First-principles data

| crystal | case | functional | remark | result |
|---|---|---|---|---|
| SiO2/GaN stack with interfaces on the polar GaN faces | N vacancy (charge +3; 3.9 Å into the GaN from the interface at the Ga face (0001) of GaN; nearest its centre are Ga at 2.4 Å, Ga at 2.4 Å and Ga at 2.5 Å) in a stack | PBEsol on HSE06 geometries | atoms' shifts narrowly missed their lab check; one small model of the interface; an unsure alignment | defect-induced Ga 2p XPS binding energy shift in the initial-state approximation, averaged over 2 atoms located 2.4 Å from the center of the defect 2.00 eV; initial-state Ga 2p BE shift due to the defect for the atom with the lower of 2 distinct values 2.5 Å from its center 1.77 eV; initial-state ΔBE(Ga 2p) due to the defect (single atom, higher ΔBE of 2 site types 2.5 Å from defect center) 1.93 eV; defect-induced N 1s core-level binding energy shift (initial-state approximation, mean of 2 atoms at 3.1 Å from the defect centre, lower-valued of 2 groups there) 1.31 eV; initial-state ΔBE(N 1s) due to the defect (single atom, higher ΔBE of 2 site types 3.1 Å from defect center) 1.54 eV; defect-induced N 1s BE shift without final-state effects (one atom 3.2 Å from the defect center, 3rd highest signed value of the 3 site types there) 1.21 eV |
| bilayer of a-Al2O3 on top of a-In3GaZn2O8 | O vacancy with added F (charge +1; 1.2 Å into the amorphous In3GaZn2O8 from the interface; nearest its centre are F at 0.0 Å, Ga at 1.9 Å and In at 2.2 Å) in a stack | PBEsol on HSE06 geometries | atoms' shifts narrowly missed their lab check; one small model of the interface | initial-state contribution to the defect-induced Ga 2p binding-energy shift of an atom 1.9 Å from the defect's center 0.66 eV; initial-state contribution to the defect-induced In 3d binding-energy shift of an atom 2.2 Å from the defect's center 0.58 eV; ground-state (initial-state) O 1s binding-energy shift due to the defect, averaged over 2 atoms 2.8 Å from the defect's centre, 3rd highest in value of the 3 sorts at that distance 0.32 eV; ground-state (initial-state) O 1s binding-energy shift due to the defect, averaged over 2 atoms 2.8 Å from the defect's centre, 2nd highest in value of the 3 sorts at that distance 0.52 eV; defect-induced O 1s core-level binding energy shift (initial-state approximation, single atom at 2.8 Å from the defect centre, highest-valued of 3 groups there) 0.58 eV; initial-state contribution to the defect-induced In 3d binding-energy shift of an atom 2.9 Å from the defect's center 0.46 eV |
| Al0.25Ga0.75N coherently grown on (0001)-oriented GaN | N vacancy (charge +1; 1.0 Å into the Al0.25Ga0.75N from the interface at the Ga face (0001) of GaN; nearest its centre are Ga at 2.0 Å, Ga at 2.0 Å and Ga at 2.0 Å) in a stack | PBEsol on HSE06 geometries | atoms' shifts narrowly missed their lab check; one small model of the interface; the alloy is an ordered stand-in | defect-induced Ga 2p XPS binding energy shift in the initial-state approximation, averaged over 4 atoms located 2.0 Å from the center of the defect 0.94 eV; defect-induced N 1s XPS binding energy shift in the initial-state approximation, averaged over 5 atoms located 3.1 Å from the center of the defect 0.48 eV; defect-induced N 1s XPS binding energy shift in the initial-state approximation, averaged over 7 atoms located 3.2 Å from the center of the defect 0.46 eV; initial-state contribution to the defect-induced Al 2p binding-energy shift of an atom 3.2 Å from the defect's center 0.33 eV |